{"formula": "CH2CC* + O* -> CHCC* + OH* on Ru (10-11)", "xc": "optB88-vdW//rev-vdW-DF2", "remark": "the same calculation in rev-vdW-DF2 missed its lab check", "activation barrier from reactants adsorbed at infinite separation [eV]": 1.78}
{"formula": "MoO(CH3)F3* + H* -> MoOF3* + CH4* on Mo (110)", "xc": "r2SCAN+rVV10//rev-vdW-DF2", "remark": "the same calculation in rev-vdW-DF2 missed its lab check; only an estimate, as no saddle converged", "activation barrier from reactants adsorbed at infinite separation [eV]": 1.34}